First-principles data

When MgRhPtSn (I-4m2) is calculated with r2SCAN, the plasma frequency is 6.17 eV, the rms Fermi velocity is 9.52 ×10⁵ m/s, the resistivity times mean free path is 12.9 ×10⁻¹⁶ Ω m², the lowest plasma frequency is 4.65 eV, the highest plasma frequency is 8.43 eV and the resistivity times mean free path along best axis is 7.10 ×10⁻¹⁶ Ω m².
When C2H16B9N (P2_1) is calculated with r2SCAN+rVV10, the field gradient Vzz (N) is -2.19 ×10²¹ V/m², the field gradient's asymmetry (N) is 0.03, the quadrupole coupling size (N) is 1.08 MHz and the highest NQR line (N) is 0.818 MHz.
We ran r2SCAN on Lu5Sn3O (I4/mcm) and found that its net spin moment (with spin-orbit coupling) is 1.00 μB per formula unit.
We ran r2SCAN on Y6Co2Bi (Immm) and found that its energy of formation is -0.27 eV/atom.
We ran r2SCAN on MgAuZnGa (R3m) and found that its electrons per atom (filled shells, Ga 4p) is 3.3 and its band centre from the Fermi level (filled shells, Ga 4p) is -3.25 eV.
When CrMnRuGe (F-43m) is calculated with r2SCAN, the volume is 13.5 Å³/atom.
We ran r2SCAN on ZrRhB4 (Pbam) and found that its colour CIELAB (L*) is 75, its colour CIELAB (a*) is -1, its colour CIELAB (b*) is 3 and its colour CIELAB (C*) is 3.
We ran r2SCAN+rVV10 on K3ZnCl5 (I4/mcm) and found that its electron mass (in the ab plane) is 0.50 m_e and its electron mass (along c) is 0.46 m_e.
When Pd4Au4Zn (I4/mmm) is calculated with r2SCAN, the reflectance (450 nm) is 50 %, the reflectance (550 nm) is 57 %, the reflectance (633 nm) is 61 % and the reflectance (650 nm) is 62 %.
We ran r2SCAN+rVV10 shifted to the HSE06 gap on Cs2NaCaCl5 (Cmc2_1) and found that its refractive index at long wavelengths is 1.62, its electronic permittivity is 2.64, its refractive index at 589 nm is 1.64, its birefringence at long wavelengths is 0.016, its birefringence at 589 nm is 0.017 and its Abbe number is 48.
We ran r2SCAN+U on RbCeMgBr6 (P-31c) and found that its nearest neighbours (Mg–Br) is 2.70 Å, its nearest neighbours (Ce–Br) is 2.92 Å and its nearest neighbours (Rb–Br) is 3.45 Å.
When Ba2Pd2Ag15 (R-3m) is calculated with r2SCAN, the permittivity at 633 nm (ε1) is -11 and the permittivity at 633 nm (ε2) is 9.2.
We ran r2SCAN on Au2InGa2 (P2_1/m) and found that its states at Fermi level with spin-orbit coupling is 0.28 per eV per atom.
When EuPd3S4 (Pm-3n) is calculated with HSE06, the theoretical band gap is 0.00 eV.
We ran r2SCAN on CeRhPbH2 (P6_3/mmc) and found that its mean interband ε2 from 800 to 2500 nm is 21.
We ran r2SCAN+U on BiMn2PtO8 (Cmmm) and found that its elastic constant (C44) is 55.2 GPa, its elastic constant (C55) is 133 GPa and its elastic constant (C66) is 29.6 GPa.